When InN in P63mc (wurtzite structure, in tension along [0001], other stresses relaxed) is calculated with r2SCAN, the distance between the In-N neighbours that the load stretches most (at 0% tensile strain) is 2.171 Å, the distance between the In-N neighbours that the load stretches most (at 1% tensile strain) is 2.177 Å, the distance between the In-N neighbours that the load stretches most (at 2.5% tensile strain) is 2.188 Å, the distance between the In-N neighbours that the load stretches most (at 5% tensile strain) is 2.213 Å, the distance between the In-N neighbours that the load stretches most (at 7.5% tensile strain) is 2.245 Å and the distance between the In-N neighbours that the load stretches most (at 10% tensile strain) is 2.286 Å.